First-principles data

compound	case	method	D(E) averaged from about 0.4 eV below to about 0.4 eV above E_F [states/eV per atom]	spin polarization around the Fermi energy [%]	total spin moment per cell [Bohr magnetons]	maximum local spin moment [Bohr magnetons]
1T-vanadium diselenide	antimony substituting for selenium (Sb_Se), 1 in 18	rVV10	0.692	7.51	5.182	1.086